Calculated properties

Formula & Space group & System & Functional & Result \\
\hline
LaCu$_7$O$_{12}$ & Im$\bar{3}$ & - & r2SCAN & mean onsite force constant of the lanthanum atoms 206 N/m; mean onsite force constant of the copper atoms 314 N/m; mean onsite force constant of the oxygen atoms 201 N/m \\
La$_2$RuZn & P2$_1$/m & XPS Zn 2p3/2 signal & HSE06 & binding energy with respect to E$_F$ 1018.42 eV \\